Computed values

Formula  System  Method  Remark  Result
gaseous B(allyl)Cl2  name: (allyl)dichloroborane  CCSD(T)//ωB97X-D3(BJ)  not checked against measurements  vertical ionization energy 10.01 eV; adiabatic ionisation potential (AIP) 9.49 eV; adiabatic EA 0.33 eV; E(neutral) − E(anion) at the anion's equilibrium geometry 2.67 eV
amorphous-phase InGaZnO₄  Zn atom (bonded to 4 O; to 5 O without the defect; 2.27 Å from the defect) at an O vacancy (charge 0; the missing O was bonded to 1 In and 2 Zn; nearest metals Zn at 1.9 Å, In at 1.9 Å, Zn at 2.3 Å, Ga at 2.8 Å and Ga at 3.0 Å)  LAK on r²SCAN geometries  such values missed their lab check; a learned potential made the glass  ⁶⁷Zn NQCC (C_Q) -15.3 MHz
a free-standing (010) film of 7 cation layers cut from brookite (Pbca) TiO2  indexed on a 9.2 × 5.4 × 5.1 Å cell, bare  one-shot HSE06 on r²SCAN+rVV10 orbitals and geometries  this method missed its lab check; the k-mesh can miss a band edge  mean bulk-based ionization potential (IP) of the top and bottom surfaces 8.14 eV
bare TiN(100) vs. amorphous Al₂O₃ (7.2 OH nm⁻²)  initial uptake of MoOCl4 after the inhibitor butanal (100 Pa; a layer with a one-molecule gap in each cell wherever it stays), precursor pressure of 10 Pa  transition-state theory on r²SCAN+rVV10 (no better than guessing on published processes)  this method missed its lab check on sticking probabilities; first steps on ideal surfaces, not a film's selectivity; one patch of a glass that a learned potential made; the slab has a lower form; this approach missed its lab check on selectivity; uptake on Al2O3 is rough; uptake on TiN(100) is rough  decades of uptake selectivity, TiN(100) over Al₂O₃, at 250 °C 0.0; decades of uptake selectivity, TiN(100) over Al₂O₃, at 400 °C 0.0; decades of uptake selectivity, TiN(100) over Al₂O₃, at 550 °C -0.5